| Compound | Space group | System | Theory | Remark | Substitution energy [eV] |
|---|---|---|---|---|---|
| Cu2Sr3O7 | I4/mmm | Ba_Sr (9-fold site), site fraction 1/12 | r2SCAN+D3(BJ)-ATM+SOC | doubtful: it includes the strain energy of another functional's geometry | 0.46 |
| CoSc2As | Amm2 | Zn_As, site fraction 1/6 | r2SCAN+rVV10 | - | 2.60 |
| Al3GaP2As2 | P-4m2 | Sn_Al (next to 4 As), site fraction 1/12 | DFT-PBEsol | - | 1.61 |
| Sr3Zn3Ga | P-1 | Hg substituting for Zn (next to 2 Zn), 1 in 12 | DFT-PBEsol | - | -0.73 |
| Cd4SSe3 | Pmm2 | Cl substituting for S, 1 in 4 | DFT-PBEsol | doubtful | 0.36 |
| ZrBaO3 | Imma | Pb_Ba, site fraction 1/8 | optB86b-vdW | doubtful: it includes the strain energy of another functional's geometry | 4.37 |
| AlGaMgO4 | C2/m | Sn_Ga, site fraction 1/6 | DFT (LDA) | doubtful: it includes the strain energy of another functional's geometry | 3.52 |
| PdSeO3 | - | H_O (3-fold site) in a sheet, site fraction 1/18 | DFT-HSE06 | doubtful: it relaxed to a cell whose proportions differ from the given one's by over 8% | 2.74 |